Simulation summary

1. trigonal Co2TaSb2 (space group No. 164): hybrid DFT (HSE06) volume 20.8 Å3/atom
2. CsPbGaCl6 (space group P312): DFT (PBEsol) E_f -1.38 eV atom⁻¹